At the rev-vdW-DF2 level, TiMo3Se2Te6 in P3m1 shows an E$_f$ of -0.42 eV/atom. According to r²SCAN+D3(BJ), TaScS$_4$ in P2/m has an E$_f$ of -1.61 eV/atom. According to PET-OMAD-S (machine-learned potential), Cu$_2$SiSe$_3$ in Cc has an E$_f$ of -0.28 eV/atom. According to TM, GaFeRuCr in F$\bar{4}$3m has an E$_f$ of -0.12 eV/atom. At the hybrid DFT (HSE06) level, SbScO$_3$ in R3m shows an E$_f$ of -2.49 eV/atom. At the PBEsol+D3(BJ) level, CuInSe2 in R-3m (remark: doubtful: it includes the strain energy of another functional's geometry) shows an E$_f$ of -0.28 eV/atom. As measured, CuInSe2 (I-42d) has a formation enthalpy of -0.52 eV/atom. At the hybrid DFT (HSE06) level, ZnSnPbSe$_3$ in I4mm (remark: doubtful: it includes the strain energy of another functional's geometry) shows an E$_f$ of -0.47 eV/atom. According to DFT (PBEsol), Al$_2$Ga$_2$Lu in I4/mmm has an E$_f$ of -0.31 eV/atom. At the PET-OMAD-S (machine-learned potential) level, In$_4$SiS$_3$ in P2/c shows an E$_f$ of -0.31 eV/atom. At the N12 level, PdBaS$_3$ in P6$_3$/mmc shows an E$_f$ of -0.81 eV/atom. According to DFT (r2SCAN), SnCo$_2$Pd$_5$ in I4/mmm has an E$_f$ of -0.21 eV/atom. At the DFT (r2SCAN) level, Cu$_2$Ni$_3$Co$_3$Nb$_4$ in Pm shows an E$_f$ of -0.04 eV/atom. According to DFT (r2SCAN), AgPd$_2$Mg in F$\bar{4}$3m has an E$_f$ of -0.35 eV/atom. According to DFT (LDA), NpB2Si in R-3m has an E$_f$ of 0.49 eV/atom. According to SevenNet-l3i5 (machine-learned potential), FeMn$_3$Hf$_2$ in R$\bar{3}$m has an E$_f$ of -0.31 eV/atom. At the DFT (r2SCAN) level, CaBa$_2$B$_6$O$_{12}$ in R$\bar{3}$ shows an E$_f$ of -2.95 eV/atom.